First-principles data

1. CaTaNO2 (space group Imma): mBJ m_e* 0.38 mₑ
2. Ge3Nb3N4O6 (space group Amm2, #38): r²SCAN formation energy -1.42 eV atom⁻¹
3. anti-CdI2-type dititanium oxide (space group P-3m1, #164): r²SCAN V/N 12.2 Å^3/atom
4. BaCa3S4 (space group Cmmm): BEEF-vdW (remark: doubtful) m_e* 0.48 mₑ